Calculated properties

Formula, Space group, Case, Functional, Remark, Bulk modulus [GPa], experiment
HSe, P4₁2₁2, -, r²SCAN+D3(BJ), -, 11, -
Y₆InAlN₈, C2/m, -, PET-MAD-S 1.6 (machine-learned potential), -, 159, -
GaAl2Sb3, P3m1, -, PBEsol, -, 53, -
HgMgSeTe, R3m, -, PBE, -, 38, -
AlBNAs, P3m1, -, PBEsol, -, 153, -
Cu₆AlGe, Pmm2, -, PET-OMAD-S (machine-learned potential), -, 132, -
CsCl-type IrGa, Pm3̄m, on the lattice of IrAl, PBE, "doubtful: differences from other cells or methods may come from unequal k-meshes, smearings or other settings", 267, -
InCuGa₂O₄, P6̄m2, -, MACE-MPA-0+D3(BJ) (machine-learned potential), -, 144, -
h-BN, P63/mmc, -, rev-vdW-DF2, -, 136, bulk modulus 36.5 GPa (hexagonal)
V2WNb2C5, R-3m, -, PET-OMAD-S (machine-learned potential), -, 299, -
Ba₃BPO₃, P6₃/mmc, -, r²SCAN+rVV10, -, 51, -
NbSiC₂, P3m1, -, PET-MAD-S 1.6 (machine-learned potential), -, 198, -
Li2AgPd, Fm-3m, -, PET-MAD-S 1.6 (machine-learned potential), -, 63, -
Pt₇Ag, Fm3̄m, -, PET-OMat-S (machine-learned potential), -, 224, -
L12 ScPd3, Pm-3m, on the lattice of LuPd3, PET-MAD-S 1.6 (machine-learned potential), -, 100, -
Mn₄InAlB₄, Cmmm, -, PET-OMat-S (machine-learned potential), doubtful: it relaxed to a cell whose proportions differ from the given one's by over 8%, 187, -